1. Pt, migration of the Cu_Pt–V_Pt pair, path: the lowest for long-range travel: RPBE (remark: a rival form or path lies close; the same calculation in PBEsol missed its lab check) lowest principal value of the elastic dipole difference, saddle point minus orientation-averaged ground state (positive = expansive) 0.2 eV, intermediate principal value of the saddle-point elastic dipole tensor relative to the orientation-averaged ground state (positive = expansive) 1.8 eV, highest principal value of the activation elastic dipole tensor (saddle point minus orientation-averaged ground state, positive for expansion) 8.2 eV
2. Hf1 O4 Zr1 [Pc], interstitial Mn (Mn_i) diffusion, an ordered alloy, path: the lowest for long-range travel along one line, charge +3: PBEsol (remark: a rival form or path lies close; the supercell may bias an open shell's anisotropy; not checked against measurements) lowest principal value of the elastic dipole difference, saddle point minus orientation-averaged ground state (positive = expansive) -8.5 eV, intermediate principal value of the saddle-point elastic dipole tensor relative to the orientation-averaged ground state (positive = expansive) 3.9 eV, highest principal value of the activation elastic dipole tensor (saddle point minus orientation-averaged ground state, positive for expansion) 29.4 eV
3. Al1 N1, interstitial Au (Au_i) diffusion, path: the lowest for long-range travel within one plane, charge -1: HSE06 (remark: a rival form or path lies close; not checked against measurements) lowest principal value of the elastic dipole difference, saddle point minus orientation-averaged ground state (positive = expansive) 0.1 eV, intermediate principal value of the saddle-point elastic dipole tensor relative to the orientation-averaged ground state (positive = expansive) 4.0 eV, highest principal value of the activation elastic dipole tensor (saddle point minus orientation-averaged ground state, positive for expansion) 6.9 eV
4. Mo, migration of the Ru_Mo–V_Mo pair, path: the lowest for long-range travel: PBEsol (remark: a rival form or path lies close; this method missed its lab check) lowest principal value of the elastic dipole difference, saddle point minus orientation-averaged ground state (positive = expansive) -4.4 eV, intermediate principal value of the saddle-point elastic dipole tensor relative to the orientation-averaged ground state (positive = expansive) 1.4 eV, highest principal value of the activation elastic dipole tensor (saddle point minus orientation-averaged ground state, positive for expansion) 1.7 eV
5. β-Ga2O3, interstitial Pd (Pd_i) diffusion, path: the lowest for long-range travel along one line, charge +2: HSE06 (remark: a rival form or path lies close; not checked against measurements) lowest principal value of the elastic dipole difference, saddle point minus orientation-averaged ground state (positive = expansive) -6.0 eV, intermediate principal value of the saddle-point elastic dipole tensor relative to the orientation-averaged ground state (positive = expansive) 1.8 eV, highest principal value of the activation elastic dipole tensor (saddle point minus orientation-averaged ground state, positive for expansion) 10.7 eV
6. rutile GeO2 [P42/mnm], Ga migration by the interstitial mechanism, path: the lowest for long-range travel along one line, charge +3: HSE06 (remark: a rival form or path lies close; not checked against measurements) lowest principal value of the elastic dipole difference, saddle point minus orientation-averaged ground state (positive = expansive) -10.8 eV, intermediate principal value of the saddle-point elastic dipole tensor relative to the orientation-averaged ground state (positive = expansive) 1.3 eV, highest principal value of the activation elastic dipole tensor (saddle point minus orientation-averaged ground state, positive for expansion) 1.3 eV
7. N2 O1 Si2 [Cmc21], interstitial Ga (Ga_i) diffusion, path: the lowest for long-range travel along one line, charge +1: HSE06 (remark: not checked against measurements) lowest principal value of the elastic dipole difference, saddle point minus orientation-averaged ground state (positive = expansive) -3.6 eV, intermediate principal value of the saddle-point elastic dipole tensor relative to the orientation-averaged ground state (positive = expansive) -0.7 eV, highest principal value of the activation elastic dipole tensor (saddle point minus orientation-averaged ground state, positive for expansion) 6.8 eV
8. monoclinic HfO2, migration of the S_O–V_O pair, path: the lowest for long-range travel within one plane, charge 0: HSE06 (remark: a rival form or path lies close; not checked against measurements) lowest principal value of the elastic dipole difference, saddle point minus orientation-averaged ground state (positive = expansive) 3.3 eV, intermediate principal value of the saddle-point elastic dipole tensor relative to the orientation-averaged ground state (positive = expansive) 4.6 eV, highest principal value of the activation elastic dipole tensor (saddle point minus orientation-averaged ground state, positive for expansion) 12.5 eV
9. θ-Al2O3 [C2/m], F migration by the vacancy mechanism, path: the lowest for long-range travel along one line, on O's site, paired with a vacancy of O, charge +3: HSE06 (remark: the pair may not be bound; a rival form or path lies close; not checked against measurements) lowest principal value of the elastic dipole difference, saddle point minus orientation-averaged ground state (positive = expansive) -9.0 eV, intermediate principal value of the saddle-point elastic dipole tensor relative to the orientation-averaged ground state (positive = expansive) 7.0 eV, highest principal value of the activation elastic dipole tensor (saddle point minus orientation-averaged ground state, positive for expansion) 12.0 eV
10. 4H-SiC [P63mc], Al migration by the interstitial mechanism, path: the lowest for long-range travel within one plane, charge +1: PBEsol (remark: a rival form or path lies close; not checked against measurements) lowest principal value of the elastic dipole difference, saddle point minus orientation-averaged ground state (positive = expansive) -10.7 eV, intermediate principal value of the saddle-point elastic dipole tensor relative to the orientation-averaged ground state (positive = expansive) -3.8 eV, highest principal value of the activation elastic dipole tensor (saddle point minus orientation-averaged ground state, positive for expansion) 18.1 eV
11. N1 Ti1, migration of the In_Ti–V_Ti pair, path: the lowest for long-range travel: RPBE (remark: a rival form or path lies close; not checked against measurements) lowest principal value of the elastic dipole difference, saddle point minus orientation-averaged ground state (positive = expansive) 4.6 eV, intermediate principal value of the saddle-point elastic dipole tensor relative to the orientation-averaged ground state (positive = expansive) 7.0 eV, highest principal value of the activation elastic dipole tensor (saddle point minus orientation-averaged ground state, positive for expansion) 24.7 eV
12. Ni, interstitial N (N_i) diffusion, path: the lowest for long-range travel: PBEsol (remark: the same calculation in RPBE missed its lab check) lowest principal value of the elastic dipole difference, saddle point minus orientation-averaged ground state (positive = expansive) -6.2 eV, intermediate principal value of the saddle-point elastic dipole tensor relative to the orientation-averaged ground state (positive = expansive) 7.0 eV, highest principal value of the activation elastic dipole tensor (saddle point minus orientation-averaged ground state, positive for expansion) 7.0 eV
13. zinc-blende GaAs [F-43m], Zr migration by the vacancy mechanism, path: the lowest for long-range travel, on Ga's site, paired with a vacancy of Ga, charge -2: r2SCAN (remark: a rival form or path lies close; this method missed its lab check) lowest principal value of the elastic dipole difference, saddle point minus orientation-averaged ground state (positive = expansive) -0.3 eV, intermediate principal value of the saddle-point elastic dipole tensor relative to the orientation-averaged ground state (positive = expansive) 3.7 eV, highest principal value of the activation elastic dipole tensor (saddle point minus orientation-averaged ground state, positive for expansion) 8.4 eV
14. bixbyite In2O3, interstitial Ge (Ge_i) diffusion, path: the lowest for long-range travel, charge +2: PBEsol (remark: a rival form or path lies close; not checked against measurements) lowest principal value of the elastic dipole difference, saddle point minus orientation-averaged ground state (positive = expansive) -2.6 eV, intermediate principal value of the saddle-point elastic dipole tensor relative to the orientation-averaged ground state (positive = expansive) 0.1 eV, highest principal value of the activation elastic dipole tensor (saddle point minus orientation-averaged ground state, positive for expansion) 12.3 eV
15. In1 P1, interstitial B (B_i) diffusion, path: the lowest for long-range travel, charge +1: r2SCAN (remark: a rival form or path lies close; this method missed its lab check) lowest principal value of the elastic dipole difference, saddle point minus orientation-averaged ground state (positive = expansive) -6.7 eV, intermediate principal value of the saddle-point elastic dipole tensor relative to the orientation-averaged ground state (positive = expansive) -4.0 eV, highest principal value of the activation elastic dipole tensor (saddle point minus orientation-averaged ground state, positive for expansion) -2.0 eV
16. alpha-quartz SiO2, interstitial Pd (Pd_i) diffusion, path: the lowest for long-range travel along one line, charge +1: r2SCAN (remark: a rival form or path lies close; the supercell may bias an open shell's anisotropy; not checked against measurements) lowest principal value of the elastic dipole difference, saddle point minus orientation-averaged ground state (positive = expansive) -0.7 eV, intermediate principal value of the saddle-point elastic dipole tensor relative to the orientation-averaged ground state (positive = expansive) 0.2 eV, highest principal value of the activation elastic dipole tensor (saddle point minus orientation-averaged ground state, positive for expansion) 4.4 eV
17. Ag, migration of the Ni_Ag–V_Ag pair, path: the lowest for long-range travel: PBEsol (remark: a rival form or path lies close; this method missed its lab check) lowest principal value of the elastic dipole difference, saddle point minus orientation-averaged ground state (positive = expansive) -0.2 eV, intermediate principal value of the saddle-point elastic dipole tensor relative to the orientation-averaged ground state (positive = expansive) 1.6 eV, highest principal value of the activation elastic dipole tensor (saddle point minus orientation-averaged ground state, positive for expansion) 5.8 eV
18. fluorite-type CoSi2 [Fm-3m], migration of the W_Co–V_Co pair, path: the lowest for long-range travel: PBEsol (remark: not checked against measurements) lowest principal value of the elastic dipole difference, saddle point minus orientation-averaged ground state (positive = expansive) -2.0 eV, intermediate principal value of the saddle-point elastic dipole tensor relative to the orientation-averaged ground state (positive = expansive) 7.4 eV, highest principal value of the activation elastic dipole tensor (saddle point minus orientation-averaged ground state, positive for expansion) 12.6 eV
19. Ni1 Si2 [Fm-3m], migration of the B_Si–V_Si pair, path: the lowest for long-range travel: r2SCAN (remark: not checked against measurements) lowest principal value of the elastic dipole difference, saddle point minus orientation-averaged ground state (positive = expansive) -4.4 eV, intermediate principal value of the saddle-point elastic dipole tensor relative to the orientation-averaged ground state (positive = expansive) -3.3 eV, highest principal value of the activation elastic dipole tensor (saddle point minus orientation-averaged ground state, positive for expansion) 3.1 eV
20. beta-Si3N4, interstitial Pd (Pd_i) diffusion, path: the lowest for long-range travel along one line, charge 0: HSE06 (remark: not checked against measurements) lowest principal value of the elastic dipole difference, saddle point minus orientation-averaged ground state (positive = expansive) -1.2 eV, intermediate principal value of the saddle-point elastic dipole tensor relative to the orientation-averaged ground state (positive = expansive) 0.8 eV, highest principal value of the activation elastic dipole tensor (saddle point minus orientation-averaged ground state, positive for expansion) 0.8 eV
21. C54-TiSi2, migration of the Ag_Ti–V_Ti pair, path: the lowest for long-range travel along one line: PBEsol (remark: a rival form or path lies close; not checked against measurements) lowest principal value of the elastic dipole difference, saddle point minus orientation-averaged ground state (positive = expansive) -1.1 eV, intermediate principal value of the saddle-point elastic dipole tensor relative to the orientation-averaged ground state (positive = expansive) 5.7 eV, highest principal value of the activation elastic dipole tensor (saddle point minus orientation-averaged ground state, positive for expansion) 18.4 eV
22. Cu, migration of the Si_Cu–V_Cu pair, path: the lowest for long-range travel: r2SCAN (remark: a rival form or path lies close; the same calculation in PBEsol missed its lab check) lowest principal value of the elastic dipole difference, saddle point minus orientation-averaged ground state (positive = expansive) -0.8 eV, intermediate principal value of the saddle-point elastic dipole tensor relative to the orientation-averaged ground state (positive = expansive) 1.4 eV, highest principal value of the activation elastic dipole tensor (saddle point minus orientation-averaged ground state, positive for expansion) 5.7 eV
23. anatase TiO2, interstitial H (H_i) diffusion, path: the lowest for long-range travel within one plane, charge +1: HSE06 (remark: a rival form or path lies close; not checked against measurements) lowest principal value of the elastic dipole difference, saddle point minus orientation-averaged ground state (positive = expansive) 0.5 eV, intermediate principal value of the saddle-point elastic dipole tensor relative to the orientation-averaged ground state (positive = expansive) 0.7 eV, highest principal value of the activation elastic dipole tensor (saddle point minus orientation-averaged ground state, positive for expansion) 3.1 eV
24. rhombohedral perovskite LaAlO3, interstitial N (N_i) diffusion, path: the lowest for long-range travel, charge -1: HSE06 (remark: rough, as the host's stress is far from linear; a rival form or path lies close; not checked against measurements) lowest principal value of the elastic dipole difference, saddle point minus orientation-averaged ground state (positive = expansive) -10.1 eV, intermediate principal value of the saddle-point elastic dipole tensor relative to the orientation-averaged ground state (positive = expansive) 5.0 eV, highest principal value of the activation elastic dipole tensor (saddle point minus orientation-averaged ground state, positive for expansion) 11.6 eV